Calculated properties

Q: What does HSE06 hybrid DFT give for V_Si near the interface of SiO₂ on strain-relaxed Si₀.₅Ge₀.₅(001) (8.9 Å into Si₀.₅Ge₀.₅ from interface no. 2, site having 2 Ge and 2 Si atoms as bonding partners) (remark: one site in one model; one charge is only metastable; a nearby site is lower; a lower state of another sort isn't counted; this method missed its lab check)?
A: The vertical trap level above EV of Si₀.₅Ge₀.₅, charge state -3 → -4 is 1.49 eV, the reorganisation energy released in charge state -4 after vertical charge transition from -3 is 0.18 eV, the vertical trap level above EV of Si₀.₅Ge₀.₅, charge state -4 → -3 is 1.19 eV, the reorganisation energy released in charge state -3 after vertical charge transition from -4 is 0.11 eV and the offset ΔQ of the potential energy minima in the configuration coordinate diagram, -3/-4 is 3.0 amu^½ Å.